At the hybrid DFT (HSE06) level, bazirite (BaZrSi$_{3}$O$_{9}$) shows a calculated least direct gap of 6.58 eV.